DFT results

α-cristobalite SiO2 cut along the (101) plane and hydroxylated to 4.9 Q³ Si–OH groups per nm², etch step (*CH2)(*O)2SiF + HF(g) + NH3(g) → (*CH2)(*O)SiF2 + *OH + NH3(g) (HF breaking the Si-O back bond, with NH3 as the proton's relay; CH2 in place of one of the site's O neighbours), periodic slab with a lateral area of 1.63 nm²
functional: RPBE//r2SCAN+rVV10
remark: r2SCAN+rVV10 missed its lab check on barriers
E(TS) − E(separated reactants): 0.44 eV
reverse activation barrier measured from an intermediate state: 0.01 eV